First-principles data

crystal, case, method, remark, result
Ti on Hf's site near the interface of monoclinic HfO2(001) on amorphous SiO2, "depth 0.8 Å into m-HfO₂ measured from interface 2, 7 O neighbours", HSE06, one site in one model, "M_tot (spin) for charge state 0 0.00 μB; nearest-neighbor distance of the Ti atom, to O, charge state 0 1.735 Å; intrinsic atomic orbital (IAO) partial charge of Ti in charge state 0 1.56 e"
V_O near the SiO₂/Si(110) interface, "4.3 Å from interface 1 in a-SiO₂, coordinated by 2 Si", HSE06, one site in one model, "M_tot (spin) for charge state +2 0.00 μB; d_min(Si–Si) across the vacancy, q = +2 4.80 Å"